Compound & Symmetry & Theory & Result \\
\hline
C16H15ClN2OS & P-1 & r2SCAN+rVV10 & C–Cl nearest-neighbor distance 1.73 Å \\
hexagonal Ca$_3$Cu$_8$Sn$_4$ & P6$_3$mc, #186 & r2SCAN meta-GGA & NN Cu–Cu separation 2.48 Å; Cu–Sn nearest-neighbor distance 2.62 Å; Ca–Cu nearest-neighbor distance 3.14 Å \\
orthorhombic Na$_3$Dy$_2$(BO$_3$)$_3$ & Amm2, #38 & r2SCAN meta-GGA & B–O nearest-neighbor distance 1.36 Å; Na–O nearest-neighbor distance 2.29 Å; Dy–O nearest-neighbor distance 2.30 Å \\
monoclinic C$_4$H$_{12}$Br$_4$Se$_2$Te & P2$_1$/c, #14 & r2SCAN+rVV10 & C–H nearest-neighbor distance 1.09 Å; C–Se nearest-neighbor distance 1.95 Å; Te–Br nearest-neighbor distance 2.69 Å \\
monoclinic Rb$_2$KUCl$_8$ & P2/m, #10 & r2SCAN+U & U–Cl nearest-neighbor distance 2.53 Å; K–Cl nearest-neighbor distance 2.94 Å; Rb–Cl nearest-neighbor distance 3.08 Å \\
tetragonal Fe$_3$PdPt$_{12}$ & P4/mmm, #123 & r2SCAN meta-GGA & Fe–Pt nearest-neighbor distance 2.68 Å; NN Pt–Pt separation 2.73 Å; Pd–Pt nearest-neighbor distance 2.76 Å \\
monoclinic Mg$_5$P$_8$ & C2/m, #12 & r2SCAN meta-GGA & NN P–P separation 2.13 Å; Mg–P nearest-neighbor distance 2.69 Å \\
rhombohedral La$_4$ON$_2$ & R$\bar{3}$m, #166 & r2SCAN+rVV10 & La–N nearest-neighbor distance 2.56 Å; La–O nearest-neighbor distance 2.63 Å \\
tetragonal MoPd$_6$Ag & P4/mmm, #123 & r2SCAN meta-GGA & Mo–Pd nearest-neighbor distance 2.71 Å; NN Pd–Pd separation 2.71 Å; Pd–Ag nearest-neighbor distance 2.78 Å \\
tetragonal VPd$_5$Al & P4/mmm, #123 & r2SCAN meta-GGA & Pd–Al nearest-neighbor distance 2.49 Å; NN Pd–Pd separation 2.73 Å; V–Pd nearest-neighbor distance 2.73 Å \\
monoclinic NiRhCu & P2$_1$/m, #11 & r2SCAN meta-GGA & NN Cu–Cu separation 2.51 Å; Ni–Cu nearest-neighbor distance 2.54 Å; Ni–Rh nearest-neighbor distance 2.54 Å \\
trigonal Rb$_3$As$_2$Br$_6$Cl$_3$ & P$\bar{3}$m1, #164 & r2SCAN+rVV10 & As–Br nearest-neighbor distance 2.49 Å; As–Cl nearest-neighbor distance 2.69 Å; Rb–Cl nearest-neighbor distance 3.51 Å \\
MgCo & Fd-3m & r2SCAN meta-GGA & NN Co–Co separation 2.42 Å; Mg–Co nearest-neighbor distance 2.80 Å \\
monoclinic Sc$_6$Ge$_2$SiTe$_3$ & C2/m, #12 & r2SCAN meta-GGA & Sc–Si nearest-neighbor distance 2.72 Å; Sc–Ge nearest-neighbor distance 2.73 Å; Sc–Te nearest-neighbor distance 2.99 Å \\
Nb2FeRu5B2 & P4/mbm & r2SCAN meta-GGA & Ru–B nearest-neighbor distance 2.16 Å; Fe–Ru nearest-neighbor distance 2.56 Å; Nb–B nearest-neighbor distance 2.59 Å \\
orthorhombic SrLaSi$_3$ & Cmcm, #63 & r2SCAN meta-GGA & NN Si–Si separation 2.32 Å; Sr–Si nearest-neighbor distance 3.19 Å; La–Si nearest-neighbor distance 3.27 Å \\
Bi3CmS6 & P21/m & r2SCAN+rVV10 & Bi–S nearest-neighbor distance 2.64 Å; Cm–S nearest-neighbor distance 2.85 Å \\
orthorhombic Pb$_2$LaAgS$_4$ & Cmcm, #63 & r2SCAN+rVV10 & Ag–S nearest-neighbor distance 2.56 Å; Pb–S nearest-neighbor distance 2.82 Å; La–S nearest-neighbor distance 2.90 Å \\
orthorhombic Sr$_2$NiRh & Amm2, #38 & r2SCAN meta-GGA & Ni–Rh nearest-neighbor distance 2.32 Å; Sr–Rh nearest-neighbor distance 3.01 Å; Sr–Ni nearest-neighbor distance 3.03 Å \\
orthorhombic Ti$_2$TaB & Cmcm, #63 & r2SCAN meta-GGA & Ti–B nearest-neighbor distance 2.36 Å; Ta–B nearest-neighbor distance 2.40 Å \\
YbLuRh4 & F-43m & r2SCAN meta-GGA & NN Rh–Rh separation 2.63 Å; Lu–Rh nearest-neighbor distance 3.08 Å; Yb–Rh nearest-neighbor distance 3.08 Å \\
orthorhombic Sc$_3$Sn & Pmmn, #59 & r2SCAN meta-GGA & NN Sc–Sc separation 3.03 Å; Sc–Sn nearest-neighbor distance 3.08 Å \\
hexagonal Ti$_5$Sb$_3$Se & P6$_3$/mcm, #193 & r2SCAN meta-GGA & Ti–Se nearest-neighbor distance 2.56 Å; Ti–Sb nearest-neighbor distance 2.77 Å \\
Ba2Pd & Pnnm & r2SCAN meta-GGA & Ba–Pd nearest-neighbor distance 3.19 Å \\